rev-vdW-DF2 predicts that the band of the O-H stretch of hydrogen-bonded OH bonded to Si (the lower in wavenumber of 2 such; one mode per cell) at the reacting site before the step O-H* + O-Hf(OH)3* → (O)2Hf(OH)2* + H2O (earlier: HfCl4 binds at O-H and loses Cl as HCl, then H2O replaces the grafted group's Cl with OH, releasing HCl (three times)) on amorphous SiO2 surface with 4.1 OH groups per nm² (simulation cell of 1.5 nm²) (remark: not checked against measurements; one small patch, and a learned potential made the glass) has an infrared intensity (per cell, field normal to the surface) of 520 km/mol.